Relaxed structures from a DFT study of interstitial Ag at the Zn core of the 30° Shockley partial in ZnS (F-43m)

They can include metastable forms and reference structures, such as a clean host or a free molecule. Learned potentials proposed many of the starting structures, and made any amorphous part.

The host alone in the perfect supercell (288 S and 288 Zn atoms), relaxed in r2SCAN:
576
Lattice="19.8046 -18.672 0 19.8046 18.672 0 0 0 15.2456" pbc="T T T"
S 19.805 -16.338 0
Zn 22.005 -15.56 0
S 15.404 -13.226 0
S 22.005 -13.226 0
Zn 17.604 -12.448 0
Zn 24.206 -12.448 0
S 11.003 -10.114 0
S 17.604 -10.114 0
S 24.206 -10.114 0
Zn 13.203 -9.336 0
Zn 19.805 -9.336 0
Zn 26.406 -9.336 0
S 13.203 -7.002 0
S 19.805 -7.002 0
S 26.406 -7.002 0
Zn 8.802 -6.224 0
Zn 15.404 -6.224 0
Zn 22.005 -6.224 0
Zn 28.607 -6.224 0
S 8.802 -3.89 0
S 15.404 -3.89 0
S 22.005 -3.89 0
S 28.607 -3.89 0
S 35.208 -3.89 0
Zn 4.401 -3.112 0
Zn 11.003 -3.112 0
Zn 17.604 -3.112 0
Zn 24.206 -3.112 0
Zn 30.807 -3.112 0
S 4.401 -0.778 0
S 11.003 -0.778 0
S 17.604 -0.778 0
S 24.206 -0.778 0
S 30.807 -0.778 0
S 37.409 -0.778 0
Zn 0 0 0
Zn 6.601 0 0
Zn 13.203 0 0
Zn 19.805 0 0
Zn 26.406 0 0
Zn 33.008 0 0
S 6.601 2.334 0
S 13.203 2.334 0
S 19.805 2.334 0
S 26.406 2.334 0
S 33.008 2.334 0
Zn 8.802 3.112 0
Zn 15.404 3.112 0
Zn 22.005 3.112 0
Zn 28.607 3.112 0
Zn 35.208 3.112 0
S 8.802 5.446 0
S 15.404 5.446 0
S 22.005 5.446 0
S 28.607 5.446 0
Zn 11.003 6.224 0
Zn 17.604 6.224 0
Zn 24.206 6.224 0
Zn 30.807 6.224 0
S 11.003 8.558 0
S 17.604 8.558 0
S 24.206 8.558 0
Zn 13.203 9.336 0
Zn 19.805 9.336 0
Zn 26.406 9.336 0
S 13.203 11.67 0
S 19.805 11.67 0
S 26.406 11.67 0
Zn 15.404 12.448 0
Zn 22.005 12.448 0
S 22.005 14.782 0
Zn 17.604 15.56 0
Zn 18.704 -15.56 1.906
S 18.704 -13.226 1.906
S 25.306 -13.226 1.906
Zn 14.303 -12.448 1.906
Zn 20.905 -12.448 1.906
S 14.303 -10.114 1.906
S 20.905 -10.114 1.906
S 27.506 -10.114 1.906
Zn 9.902 -9.336 1.906
Zn 16.504 -9.336 1.906
Zn 23.105 -9.336 1.906
S 9.902 -7.002 1.906
S 16.504 -7.002 1.906
S 23.105 -7.002 1.906
S 29.707 -7.002 1.906
Zn 12.103 -6.224 1.906
Zn 18.704 -6.224 1.906
Zn 25.306 -6.224 1.906
Zn 31.907 -6.224 1.906
S 5.501 -3.89 1.906
S 12.103 -3.89 1.906
S 18.704 -3.89 1.906
S 25.306 -3.89 1.906
S 31.907 -3.89 1.906
Zn 7.702 -3.112 1.906
Zn 14.303 -3.112 1.906
Zn 20.905 -3.112 1.906
Zn 27.506 -3.112 1.906
Zn 34.108 -3.112 1.906
S 1.1 -0.778 1.906
S 7.702 -0.778 1.906
S 14.303 -0.778 1.906
S 20.905 -0.778 1.906
S 27.506 -0.778 1.906
S 34.108 -0.778 1.906
Zn 3.301 0 1.906
Zn 9.902 0 1.906
Zn 16.504 0 1.906
Zn 23.105 0 1.906
Zn 29.707 0 1.906
Zn 36.309 0 1.906
S 3.301 2.334 1.906
S 9.902 2.334 1.906
S 16.504 2.334 1.906
S 23.105 2.334 1.906
S 29.707 2.334 1.906
S 36.309 2.334 1.906
Zn 5.501 3.112 1.906
Zn 12.103 3.112 1.906
Zn 18.704 3.112 1.906
Zn 25.306 3.112 1.906
Zn 31.907 3.112 1.906
S 12.103 5.446 1.906
S 18.704 5.446 1.906
S 25.306 5.446 1.906
S 31.907 5.446 1.906
Zn 7.702 6.224 1.906
Zn 14.303 6.224 1.906
Zn 20.905 6.224 1.906
Zn 27.506 6.224 1.906
S 14.303 8.558 1.906
S 20.905 8.558 1.906
S 27.506 8.558 1.906
Zn 9.902 9.336 1.906
Zn 16.504 9.336 1.906
Zn 23.105 9.336 1.906
S 16.504 11.67 1.906
S 23.105 11.67 1.906
Zn 18.704 12.448 1.906
Zn 25.306 12.448 1.906
S 18.704 14.782 1.906
Zn 20.905 15.56 1.906
S 19.805 -16.338 3.811
Zn 22.005 -15.56 3.811
S 15.404 -13.226 3.811
S 22.005 -13.226 3.811
Zn 17.604 -12.448 3.811
Zn 24.206 -12.448 3.811
S 11.003 -10.114 3.811
S 17.604 -10.114 3.811
S 24.206 -10.114 3.811
Zn 13.203 -9.336 3.811
Zn 19.805 -9.336 3.811
Zn 26.406 -9.336 3.811
S 13.203 -7.002 3.811
S 19.805 -7.002 3.811
S 26.406 -7.002 3.811
Zn 8.802 -6.224 3.811
Zn 15.404 -6.224 3.811
Zn 22.005 -6.224 3.811
Zn 28.607 -6.224 3.811
S 8.802 -3.89 3.811
S 15.404 -3.89 3.811
S 22.005 -3.89 3.811
S 28.607 -3.89 3.811
S 35.208 -3.89 3.811
Zn 4.401 -3.112 3.811
Zn 11.003 -3.112 3.811
Zn 17.604 -3.112 3.811
Zn 24.206 -3.112 3.811
Zn 30.807 -3.112 3.811
S 4.401 -0.778 3.811
S 11.003 -0.778 3.811
S 17.604 -0.778 3.811
S 24.206 -0.778 3.811
S 30.807 -0.778 3.811
S 37.409 -0.778 3.811
Zn 0 0 3.811
Zn 6.601 0 3.811
Zn 13.203 0 3.811
Zn 19.805 0 3.811
Zn 26.406 0 3.811
Zn 33.008 0 3.811
S 6.601 2.334 3.811
S 13.203 2.334 3.811
S 19.805 2.334 3.811
S 26.406 2.334 3.811
S 33.008 2.334 3.811
Zn 8.802 3.112 3.811
Zn 15.404 3.112 3.811
Zn 22.005 3.112 3.811
Zn 28.607 3.112 3.811
Zn 35.208 3.112 3.811
S 8.802 5.446 3.811
S 15.404 5.446 3.811
S 22.005 5.446 3.811
S 28.607 5.446 3.811
Zn 11.003 6.224 3.811
Zn 17.604 6.224 3.811
Zn 24.206 6.224 3.811
Zn 30.807 6.224 3.811
S 11.003 8.558 3.811
S 17.604 8.558 3.811
S 24.206 8.558 3.811
Zn 13.203 9.336 3.811
Zn 19.805 9.336 3.811
Zn 26.406 9.336 3.811
S 13.203 11.67 3.811
S 19.805 11.67 3.811
S 26.406 11.67 3.811
Zn 15.404 12.448 3.811
Zn 22.005 12.448 3.811
S 22.005 14.782 3.811
Zn 17.604 15.56 3.811
Zn 18.704 -15.56 5.717
S 18.704 -13.226 5.717
S 25.306 -13.226 5.717
Zn 14.303 -12.448 5.717
Zn 20.905 -12.448 5.717
S 14.303 -10.114 5.717
S 20.905 -10.114 5.717
S 27.506 -10.114 5.717
Zn 9.902 -9.336 5.717
Zn 16.504 -9.336 5.717
Zn 23.105 -9.336 5.717
S 9.902 -7.002 5.717
S 16.504 -7.002 5.717
S 23.105 -7.002 5.717
S 29.707 -7.002 5.717
Zn 12.103 -6.224 5.717
Zn 18.704 -6.224 5.717
Zn 25.306 -6.224 5.717
Zn 31.907 -6.224 5.717
S 5.501 -3.89 5.717
S 12.103 -3.89 5.717
S 18.704 -3.89 5.717
S 25.306 -3.89 5.717
S 31.907 -3.89 5.717
Zn 7.702 -3.112 5.717
Zn 14.303 -3.112 5.717
Zn 20.905 -3.112 5.717
Zn 27.506 -3.112 5.717
Zn 34.108 -3.112 5.717
S 1.1 -0.778 5.717
S 7.702 -0.778 5.717
S 14.303 -0.778 5.717
S 20.905 -0.778 5.717
S 27.506 -0.778 5.717
S 34.108 -0.778 5.717
Zn 3.301 0 5.717
Zn 9.902 0 5.717
Zn 16.504 0 5.717
Zn 23.105 0 5.717
Zn 29.707 0 5.717
Zn 36.309 0 5.717
S 3.301 2.334 5.717
S 9.902 2.334 5.717
S 16.504 2.334 5.717
S 23.105 2.334 5.717
S 29.707 2.334 5.717
S 36.309 2.334 5.717
Zn 5.501 3.112 5.717
Zn 12.103 3.112 5.717
Zn 18.704 3.112 5.717
Zn 25.306 3.112 5.717
Zn 31.907 3.112 5.717
S 12.103 5.446 5.717
S 18.704 5.446 5.717
S 25.306 5.446 5.717
S 31.907 5.446 5.717
Zn 7.702 6.224 5.717
Zn 14.303 6.224 5.717
Zn 20.905 6.224 5.717
Zn 27.506 6.224 5.717
S 14.303 8.558 5.717
S 20.905 8.558 5.717
S 27.506 8.558 5.717
Zn 9.902 9.336 5.717
Zn 16.504 9.336 5.717
Zn 23.105 9.336 5.717
S 16.504 11.67 5.717
S 23.105 11.67 5.717
Zn 18.704 12.448 5.717
Zn 25.306 12.448 5.717
S 18.704 14.782 5.717
Zn 20.905 15.56 5.717
S 19.805 -16.338 7.623
Zn 22.005 -15.56 7.623
S 15.404 -13.226 7.623
S 22.005 -13.226 7.623
Zn 17.604 -12.448 7.623
Zn 24.206 -12.448 7.623
S 11.003 -10.114 7.623
S 17.604 -10.114 7.623
S 24.206 -10.114 7.623
Zn 13.203 -9.336 7.623
Zn 19.805 -9.336 7.623
Zn 26.406 -9.336 7.623
S 13.203 -7.002 7.623
S 19.805 -7.002 7.623
S 26.406 -7.002 7.623
Zn 8.802 -6.224 7.623
Zn 15.404 -6.224 7.623
Zn 22.005 -6.224 7.623
Zn 28.607 -6.224 7.623
S 8.802 -3.89 7.623
S 15.404 -3.89 7.623
S 22.005 -3.89 7.623
S 28.607 -3.89 7.623
S 35.208 -3.89 7.623
Zn 4.401 -3.112 7.623
Zn 11.003 -3.112 7.623
Zn 17.604 -3.112 7.623
Zn 24.206 -3.112 7.623
Zn 30.807 -3.112 7.623
S 4.401 -0.778 7.623
S 11.003 -0.778 7.623
S 17.604 -0.778 7.623
S 24.206 -0.778 7.623
S 30.807 -0.778 7.623
S 37.409 -0.778 7.623
Zn 0 0 7.623
Zn 6.601 0 7.623
Zn 13.203 0 7.623
Zn 19.805 0 7.623
Zn 26.406 0 7.623
Zn 33.008 0 7.623
S 6.601 2.334 7.623
S 13.203 2.334 7.623
S 19.805 2.334 7.623
S 26.406 2.334 7.623
S 33.008 2.334 7.623
Zn 8.802 3.112 7.623
Zn 15.404 3.112 7.623
Zn 22.005 3.112 7.623
Zn 28.607 3.112 7.623
Zn 35.208 3.112 7.623
S 8.802 5.446 7.623
S 15.404 5.446 7.623
S 22.005 5.446 7.623
S 28.607 5.446 7.623
Zn 11.003 6.224 7.623
Zn 17.604 6.224 7.623
Zn 24.206 6.224 7.623
Zn 30.807 6.224 7.623
S 11.003 8.558 7.623
S 17.604 8.558 7.623
S 24.206 8.558 7.623
Zn 13.203 9.336 7.623
Zn 19.805 9.336 7.623
Zn 26.406 9.336 7.623
S 13.203 11.67 7.623
S 19.805 11.67 7.623
S 26.406 11.67 7.623
Zn 15.404 12.448 7.623
Zn 22.005 12.448 7.623
S 22.005 14.782 7.623
Zn 17.604 15.56 7.623
Zn 18.704 -15.56 9.528
S 18.704 -13.226 9.528
S 25.306 -13.226 9.528
Zn 14.303 -12.448 9.528
Zn 20.905 -12.448 9.528
S 14.303 -10.114 9.528
S 20.905 -10.114 9.528
S 27.506 -10.114 9.528
Zn 9.902 -9.336 9.528
Zn 16.504 -9.336 9.528
Zn 23.105 -9.336 9.528
S 9.902 -7.002 9.528
S 16.504 -7.002 9.528
S 23.105 -7.002 9.528
S 29.707 -7.002 9.528
Zn 12.103 -6.224 9.528
Zn 18.704 -6.224 9.528
Zn 25.306 -6.224 9.528
Zn 31.907 -6.224 9.528
S 5.501 -3.89 9.528
S 12.103 -3.89 9.528
S 18.704 -3.89 9.528
S 25.306 -3.89 9.528
S 31.907 -3.89 9.528
Zn 7.702 -3.112 9.528
Zn 14.303 -3.112 9.528
Zn 20.905 -3.112 9.528
Zn 27.506 -3.112 9.528
Zn 34.108 -3.112 9.528
S 1.1 -0.778 9.528
S 7.702 -0.778 9.528
S 14.303 -0.778 9.528
S 20.905 -0.778 9.528
S 27.506 -0.778 9.528
S 34.108 -0.778 9.528
Zn 3.301 0 9.528
Zn 9.902 0 9.528
Zn 16.504 0 9.528
Zn 23.105 0 9.528
Zn 29.707 0 9.528
Zn 36.309 0 9.528
S 3.301 2.334 9.528
S 9.902 2.334 9.528
S 16.504 2.334 9.528
S 23.105 2.334 9.528
S 29.707 2.334 9.528
S 36.309 2.334 9.528
Zn 5.501 3.112 9.528
Zn 12.103 3.112 9.528
Zn 18.704 3.112 9.528
Zn 25.306 3.112 9.528
Zn 31.907 3.112 9.528
S 12.103 5.446 9.528
S 18.704 5.446 9.528
S 25.306 5.446 9.528
S 31.907 5.446 9.528
Zn 7.702 6.224 9.528
Zn 14.303 6.224 9.528
Zn 20.905 6.224 9.528
Zn 27.506 6.224 9.528
S 14.303 8.558 9.528
S 20.905 8.558 9.528
S 27.506 8.558 9.528
Zn 9.902 9.336 9.528
Zn 16.504 9.336 9.528
Zn 23.105 9.336 9.528
S 16.504 11.67 9.528
S 23.105 11.67 9.528
Zn 18.704 12.448 9.528
Zn 25.306 12.448 9.528
S 18.704 14.782 9.528
Zn 20.905 15.56 9.528
S 19.805 -16.338 11.434
Zn 22.005 -15.56 11.434
S 15.404 -13.226 11.434
S 22.005 -13.226 11.434
Zn 17.604 -12.448 11.434
Zn 24.206 -12.448 11.434
S 11.003 -10.114 11.434
S 17.604 -10.114 11.434
S 24.206 -10.114 11.434
Zn 13.203 -9.336 11.434
Zn 19.805 -9.336 11.434
Zn 26.406 -9.336 11.434
S 13.203 -7.002 11.434
S 19.805 -7.002 11.434
S 26.406 -7.002 11.434
Zn 8.802 -6.224 11.434
Zn 15.404 -6.224 11.434
Zn 22.005 -6.224 11.434
Zn 28.607 -6.224 11.434
S 8.802 -3.89 11.434
S 15.404 -3.89 11.434
S 22.005 -3.89 11.434
S 28.607 -3.89 11.434
S 35.208 -3.89 11.434
Zn 4.401 -3.112 11.434
Zn 11.003 -3.112 11.434
Zn 17.604 -3.112 11.434
Zn 24.206 -3.112 11.434
Zn 30.807 -3.112 11.434
S 4.401 -0.778 11.434
S 11.003 -0.778 11.434
S 17.604 -0.778 11.434
S 24.206 -0.778 11.434
S 30.807 -0.778 11.434
S 37.409 -0.778 11.434
Zn 0 0 11.434
Zn 6.601 0 11.434
Zn 13.203 0 11.434
Zn 19.805 0 11.434
Zn 26.406 0 11.434
Zn 33.008 0 11.434
S 6.601 2.334 11.434
S 13.203 2.334 11.434
S 19.805 2.334 11.434
S 26.406 2.334 11.434
S 33.008 2.334 11.434
Zn 8.802 3.112 11.434
Zn 15.404 3.112 11.434
Zn 22.005 3.112 11.434
Zn 28.607 3.112 11.434
Zn 35.208 3.112 11.434
S 8.802 5.446 11.434
S 15.404 5.446 11.434
S 22.005 5.446 11.434
S 28.607 5.446 11.434
Zn 11.003 6.224 11.434
Zn 17.604 6.224 11.434
Zn 24.206 6.224 11.434
Zn 30.807 6.224 11.434
S 11.003 8.558 11.434
S 17.604 8.558 11.434
S 24.206 8.558 11.434
Zn 13.203 9.336 11.434
Zn 19.805 9.336 11.434
Zn 26.406 9.336 11.434
S 13.203 11.67 11.434
S 19.805 11.67 11.434
S 26.406 11.67 11.434
Zn 15.404 12.448 11.434
Zn 22.005 12.448 11.434
S 22.005 14.782 11.434
Zn 17.604 15.56 11.434
Zn 18.704 -15.56 13.34
S 18.704 -13.226 13.34
S 25.306 -13.226 13.34
Zn 14.303 -12.448 13.34
Zn 20.905 -12.448 13.34
S 14.303 -10.114 13.34
S 20.905 -10.114 13.34
S 27.506 -10.114 13.34
Zn 9.902 -9.336 13.34
Zn 16.504 -9.336 13.34
Zn 23.105 -9.336 13.34
S 9.902 -7.002 13.34
S 16.504 -7.002 13.34
S 23.105 -7.002 13.34
S 29.707 -7.002 13.34
Zn 12.103 -6.224 13.34
Zn 18.704 -6.224 13.34
Zn 25.306 -6.224 13.34
Zn 31.907 -6.224 13.34
S 5.501 -3.89 13.34
S 12.103 -3.89 13.34
S 18.704 -3.89 13.34
S 25.306 -3.89 13.34
S 31.907 -3.89 13.34
Zn 7.702 -3.112 13.34
Zn 14.303 -3.112 13.34
Zn 20.905 -3.112 13.34
Zn 27.506 -3.112 13.34
Zn 34.108 -3.112 13.34
S 1.1 -0.778 13.34
S 7.702 -0.778 13.34
S 14.303 -0.778 13.34
S 20.905 -0.778 13.34
S 27.506 -0.778 13.34
S 34.108 -0.778 13.34
Zn 3.301 0 13.34
Zn 9.902 0 13.34
Zn 16.504 0 13.34
Zn 23.105 0 13.34
Zn 29.707 0 13.34
Zn 36.309 0 13.34
S 3.301 2.334 13.34
S 9.902 2.334 13.34
S 16.504 2.334 13.34
S 23.105 2.334 13.34
S 29.707 2.334 13.34
S 36.309 2.334 13.34
Zn 5.501 3.112 13.34
Zn 12.103 3.112 13.34
Zn 18.704 3.112 13.34
Zn 25.306 3.112 13.34
Zn 31.907 3.112 13.34
S 12.103 5.446 13.34
S 18.704 5.446 13.34
S 25.306 5.446 13.34
S 31.907 5.446 13.34
Zn 7.702 6.224 13.34
Zn 14.303 6.224 13.34
Zn 20.905 6.224 13.34
Zn 27.506 6.224 13.34
S 14.303 8.558 13.34
S 20.905 8.558 13.34
S 27.506 8.558 13.34
Zn 9.902 9.336 13.34
Zn 16.504 9.336 13.34
Zn 23.105 9.336 13.34
S 16.504 11.67 13.34
S 23.105 11.67 13.34
Zn 18.704 12.448 13.34
Zn 25.306 12.448 13.34
S 18.704 14.782 13.34
Zn 20.905 15.56 13.34
